First-principles data

SevenNet-l3i5 (machine-learned potential) predicts that LN [No. 127] has an energy relative to the R3c structure of 106.4 meV/atom.